Task: estimate the r2SCAN+SOC result for neutral boron at an interstitial site (B$_\text{i}$) in Ga$_{3}$Zn$_{8}$Sr$_{3}$ (C2/m) (supercell of 28 atoms).
Answer: DOS near E$_{F}$ (about ±0.4 eV) 0.376 states/eV per atom

Q: What does DFT (r2SCAN) give for the Na$_{2}$KP(100) surface (Pmmn) (4.9 Å thin film)?
A: The ionization potential is 2.5 eV.

Task: estimate the optB88-vdW result for Rh$_{4}$NiFeS$_{8}$ (F$\bar{4}$3m).
Answer: volume 17 Å^3/atom

Task: estimate the HISS+SOC result for the α-sodium monouranate(100) surface (5.7 Å thin film).
Answer: calculated direct band gap 4.741 eV

Q: What does BEEF-vdW give for the (010) surface of Zn4SSe3 (Cm) (3.9 Å film) (remark: doubtful: it includes the strain energy of another functional's geometry)?
A: The E$_{surf}$ is 0.3 J/m2.

Task: estimate the DFT (LDA) result for Au7CuIn2Sb2 (Fmmm).
Answer: DOS near E$_{F}$ (about ±0.4 eV) 0.380 states/eV per atom

Task: estimate the DFT-PBEsol result for Zn$_{3}$CdSe$_{2}$Te$_{2}$ (Amm2).
Answer: calculated max. energy gap near E$_{F}$ 0.582 eV and calculated HOMO-LUMO gap 0.582 eV

Task: estimate the vdW-DF2 result for a neutral titanium-on-hafnium antisite (Ti$_\text{Hf}$) in TiHf$_{2}$Si$_{2}$ (P4/mbm) (supercell of 30 atoms).
Answer: DOS near E$_{F}$ (about ±0.4 eV) 0.811 states/eV per atom

Task: estimate the DFT-PBEsol result for the NpAsS(100) surface (P4/nmm) (7.6 Å thin film).
Answer: DOS spin polarization near E$_{F}$ 88.39 % and maximum site-projected spin moment 3.360 μ_B

Q: What does DFT-PBEsol give for a neutral Zn-on-Cu antisite (next to 10 Cu and 2 Zn) in Cu7Zn (Fm-3m) (32-atom cell)?
A: The DOS near E$_{F}$ (about ±0.4 eV) is 0.285 states/eV per atom.

Q: What does HISS give for the Fe$_{4}$YAs$_{2}$(100) surface (P4$_{2}$/mnm) (10.7 Å thin film)?
A: The calculated bandgap energy is 0.0 eV.

Task: estimate the DFT-PBEsol result for a tin atom occupying a phosphorus lattice site (Sn$_\text{P}$) in GaIn$_{3}$PSb$_{3}$ (P1) (1 of 4 replaced).
Answer: ΔE$_{sub}$ 0.9 eV

Task: estimate the DFT-PBEsol result for the GaRhVTi(110) surface (F$\bar{4}$3m) (6.5 Å thin film).
Answer: electron work function 4.5 eV

Q: What does DFT (r2SCAN) give for a neutral calcium-on-strontium antisite (Ca$_\text{Sr}$) in HgCaSrP$_{2}$ (Cmc2$_{1}$) (supercell of 30 atoms)?
A: The average outward movement of the atoms coordinating the defect site is -0.052 angstrom and the largest displacement of a host atom is 0.088 angstrom.

Task: estimate the hybrid DFT (HSE06) result for SnHfS$_{3}$Se (Imm2).
Answer: volume 25 Å^3/atom

Q: What does hybrid DFT (HSE06) give for Cu4C4N4TeSeS2 (Cm)?
A: The conduction-band effective mass is 0.52 m0.

Q: What does SCAN+rVV10 give for a neutral arsenic-on-antimony antisite (As$_\text{Sb}$) (site 3 of 3) in AlGa$_{6}$As$_{4}$Sb$_{3}$ (P1) (vs. pure elements, 28 atoms/cell) (remark: doubtful: it includes the strain energy of another functional's geometry)?
A: The defect formation enthalpy ΔH$_{f}$ is -0.4 eV.

Task: estimate the DFT-PBEsol result for RhLa$_{2}$Se (R$\bar{3}$m).
Answer: elastic stiffness c13 56.17 GPa, elastic stiffness c33 117.4 GPa, elastic stiffness c44 34.03 GPa, Hill-averaged Poisson ratio 0.319, isotropic aggregate V$_{P}$ 3.978 km/s and S-wave velocity of the polycrystalline material 2.052 km/s

Task: estimate the r2SCAN+D3(BJ) result for an atomically thin sheet of ZrBrCl (R3m) (layer count 4) (remark: doubtful).
Answer: ionization potential 4.2 eV

Q: What does DFT-PBEsol give for a cadmium atom occupying a strontium lattice site (Cd$_\text{Sr}$) in K2NiF4-type strontium orthotitanate (1 of 10 replaced)?
A: The a is 3.872 angstrom, the c-axis lattice parameter is 12.41 angstrom, the average bond length at the dopant site (9 nearest neighbors) is 2.668 angstrom and the change in cell volume per atom is -0.625 %.

Task: estimate the SevenNet-0 (machine-learned potential) result for BaPdNiZn (R3m).
Answer: Voigt–Reuss–Hill shear modulus 19.64 GPa, Young's modulus (Voigt–Reuss–Hill average) 52.09 GPa, elastic stiffness c11 107.5 GPa, elastic stiffness c12 52.44 GPa, elastic stiffness c13 22.88 GPa and elastic stiffness c33 64.36 GPa

Q: What does HSEsol give for the Zn$_{4}$Mg$_{5}$(100) surface (I4/mmm) (4.4 Å thin film)?
A: The DOS near E$_{F}$ (about ±0.2 eV) is 0.419 states/eV per atom.

Task: estimate the HISS result for scandium at a substitutional site (Sc$_\text{Au}$) in body-centered cubic gold (1 of 32 replaced).
Answer: DOS near E$_{F}$ (about ±0.4 eV) 0.217 states/eV per atom

Task: estimate the OFR2 result for Zn$_{2}$AgZr (P4/mmm).
Answer: DOS near E$_{F}$ (about ±0.4 eV) 0.556 states/eV per atom